a free-standing (101) film of 6 cation layers cut from tetragonal (P42/nmc) Hf0.5Zr0.5O2, indexed on a 3.6 × 3.6 × 5.2 Å cell, Hf and Zr in alternate planes, bare, doped with 2 Sc for Hf and 1 O vacancy per 45 Å² cell, dopants in the second cation layer
functional: one-shot HSE06 on r2SCAN+rVV10 orbitals and geometries
remark: not checked against measurements; the doped film is only metastable
solution energy of Sc taking up bixbyite Sc$_2$O$_3$ and giving off monoclinic HfO$_2$: -0.193 eV per Sc

unsupported 6-cation-layer (100) slab cleaved from ferroelectric o-ZrO$_2$ (Pca21), polar c direction, nothing adsorbed, each 51 Å² 1×2 cell with 1 O vacancy and 2 Sc in place of Zr, Sc in the top cation plane
functional: r2SCAN on r2SCAN+rVV10 geometries
remark: not checked against measurements; the doped film is only metastable
solution energy of Sc taking up bixbyite Sc$_2$O$_3$ and giving off monoclinic ZrO$_2$: 0.089 eV per Sc
change in E$_{vac}$(dopant side) − E$_{vac}$(far side) due to doping: -0.28 eV